DFT results

[r2SCAN+U+rVV10] cesium tetrabromocuprate [Pnma]: Bader volume averaged over Cs sites = 38.9 Å3, Bader volume averaged over Cu sites = 14.1 Å3, Bader volume averaged over Br sites = 40.2 Å3
[r2SCAN meta-GGA] Cr2 Er1 Si2 [I4/mmm]: imaginary part of the dielectric constant due to interband transitions at 3 eV = 19, imaginary part of the dielectric constant due to interband transitions at 5 eV = 7.3